First-principles data

Calculations on Ac<sub>2</sub>ZnIn [Fm-3m] with DFT-r2SCAN yield an average formation energy E<sub>f</sub> for a vacancy set of 1.03 eV. With DFT-r2SCAN, we obtain for Tb<sub>5</sub>Ag<sub>2</sub>Bi [I4/mcm] an average formation energy E<sub>f</sub> for a vacancy set of 1.37 eV. Calculations on TmMn<sub>4</sub>Al<sub>8</sub> [I4/mmm] with DFT-r2SCAN yield an average formation energy E<sub>f</sub> for a vacancy set of 1.88 eV. Calculations on Zr2CuAl5 [P4/mmm] with DFT-r2SCAN yield an average formation energy E<sub>f</sub> for a vacancy set of 1.42 eV.